{"compound": "uranium bismuth telluride UBiTe", "space_group": "P4/nmm", "system": "(001) surface plane, 8.9 Å thin film", "method": "HSE06", "density of electronic states g(E) within roughly 0.2 eV on either side of the Fermi level [states/eV per atom]": 0.379, "degree of spin polarisation around E_F [%]": 70.88, "maximum local spin moment [μ_B]": 2.756}
{"compound": "1T'-TaTe₂", "space_group": "C2/m", "system": "Sb incorporated on the Te sublattice (site 3 of 3), substituted fraction x = 1/18", "method": "r2SCAN+D3(BJ)", "a-axis lattice constant [Å]": 14.74, "b-axis lattice constant [Å]": 3.644, "cell parameter along the c axis [Å]": 9.425, "⟨d⟩ from the doped site to its 3 NNs [Å]": 2.794, "per-atom volume change ΔV/V_0 [%]": -0.933}
{"compound": "yttrium scandium aluminum oxide Y₂ScAlO₆", "space_group": "P2₁/c", "system": "(010) surface plane, 5.5 Å thin film", "method": "HSE12", "EA [eV]": 2.01}
{"compound": "SbAsP₆", "space_group": "R3", "method": "PET-OMat-S (machine-learned potential)", "cell volume per atom [Å³/atom]": 21.8}
{"compound": "SrPt5Sb", "space_group": "P-1", "system": "neutral Sr vacancy (18-fold site), 42-atom cell", "method": "LDA", "density of electronic states g(E) within roughly 0.4 eV on either side of the Fermi level [states/eV per atom]": 0.645}
{"compound": "sodium lithium neptunium oxide Na₂Li₂NpO₅", "space_group": "Cm", "system": "(010) surface plane, 9.0 Å thin film", "method": "CHGNet 0.3.0 (machine-learned potential)", "γ_surf [J/m2]": 0.33}
{"compound": "Bi₂S₂Se", "space_group": "Immm", "method": "LDA", "remark": "doubtful", "m_e* [m_0]": 0.15}
{"compound": "Ba3SiS4O", "space_group": "R3m", "method": "r2SCAN", "m_e* [m_0]": 0.73}
{"compound": "BaRh2Zn2", "space_group": "I4/mmm", "system": "Cs substituting for Ba, 1 in 5", "method": "optB88-vdW", "density of electronic states g(E) within roughly 0.4 eV on either side of the Fermi level [states/eV per atom]": 0.583}
{"compound": "ScMo₂Al₄ intermetallic", "space_group": "I4/mmm", "system": "(101) surface plane, 12.3 Å thin film", "method": "PBEsol", "density of electronic states g(E) within roughly 0.2 eV on either side of the Fermi level [states/eV per atom]": 0.510}
{"compound": "ZrTa₂Al₄ intermetallic", "space_group": "I4/mmm", "system": "(101) surface plane, 4.2 Å thin film", "method": "r2SCAN", "density of electronic states g(E) within roughly 0.2 eV on either side of the Fermi level [states/eV per atom]": 0.805}
{"compound": "lithium barium phosphide LiBaP", "space_group": "P6̄m2", "system": "La incorporated on the Ba sublattice, substituted fraction x = 1/8", "method": "SevenNet-0 (machine-learned potential)", "energy of substitution [eV]": -0.44}
{"compound": "Ta₃W₄ intermetallic", "space_group": "I4/mmm", "method": "PBEsol", "cell volume per atom [Å³/atom]": 16.4}
{"compound": "magnesium cadmium zinc selenide Mg₃Cd₂Zn₃Se₈", "space_group": "Pm", "system": "Hg incorporated on the Zn sublattice (site 2 of 3), substituted fraction x = 1/6", "method": "HSE12s", "calculated width of the largest electronic gap close to E_F [eV]": 2.196, "calculated energy gap between occupied and unoccupied states [eV]": 2.196}
{"compound": "Ag₃Ca₃As₂Sb", "space_group": "P31m", "system": "Au incorporated on the Ag sublattice, substituted fraction x = 1/18", "method": "PBEsol", "energy of substitution [eV]": -0.15}
{"compound": "calcium gallium germanide Ca₅GaGe₂", "space_group": "I4/mcm", "system": "Si incorporated on the Ga sublattice, substituted fraction x = 1/4", "method": "r2SCAN", "remark": "doubtful: the average over energy may be far from the value at the Fermi level itself, and can even change the other way", "density of electronic states g(E) within roughly 0.4 eV on either side of the Fermi level [states/eV per atom]": 0.542}
{"compound": "Ag₄TeO₄S", "space_group": "P2₁3", "system": "Zn incorporated on the Ag sublattice (3-fold site), substituted fraction x = 1/16", "method": "HSE06", "remark": "doubtful: the moment doesn't fit the electron count, so bands are partly filled on this k-mesh", "calculated width of the largest electronic gap close to E_F [eV]": 1.322, "calculated energy gap between occupied and unoccupied states [eV]": 0.000, "net μ_spin per cell [μ_B]": 0.750, "maximum local spin moment [μ_B]": 0.105}
{"compound": "tantalum nickel phosphide Ta₄NiP", "space_group": "P4/mcc", "system": "(101) surface plane, 7.6 Å thin film", "method": "r2SCAN+rVV10", "density of electronic states g(E) within roughly 0.2 eV on either side of the Fermi level [states/eV per atom]": 0.828}
{"compound": "Na₂K₂SSe", "space_group": "P4mm", "system": "Te incorporated on the S sublattice, substituted fraction x = 1/4", "method": "SOGGA", "energy of substitution [eV]": 0.46}
{"compound": "LaNiSb2", "space_group": "P4/nmm", "system": "Al substituting for Ni, 25% Al", "method": "HSE06", "density of electronic states g(E) within roughly 0.4 eV on either side of the Fermi level [states/eV per atom]": 0.405}
{"compound": "Sr6Hg4SnGe3", "space_group": "C2", "method": "PET-MAD-S 1.6 (machine-learned potential)", "cell volume per atom [Å³/atom]": 30.4}
{"compound": "IrCu intermetallic", "system": "slab model of the (100) surface, ~11 Å thick ({111} of the parent cubic lattice), outermost Cu replaced by Pt", "method": "TASK", "work function φ [eV]": 5.32}
{"compound": "Ga₂CdGeO₆(001) surface", "space_group": "C2/c", "system": "10.5 Å thin film", "method": "r2SCAN+D3(BJ)", "ionization potential (IP) [eV]": 7.24}
{"compound": "Au9Cu", "space_group": "P2/m", "method": "r2SCAN+SOC", "calculated band gap [eV]": 0.00}